{"compound": "Y2O3(110) covered by W(110)", "method": "r2SCAN+rVV10", "remark": "this method failed a lab check: a work of adhesion's change between two substrates", "work of separation [J/m²]": 1.56, "work of adhesion (at most twice the metal's surface energy) [J/m²]": 1.56, "contact angle [degrees]": 127}
{"compound": "P-3m1 MgCl2(0001) on I-42d CuAlTe2(103)", "method": "r2SCAN+rVV10 with HSE06 band edges", "valence offset (film less substrate) [eV]": -3.31, "conduction offset (film less substrate) [eV]": 1.58}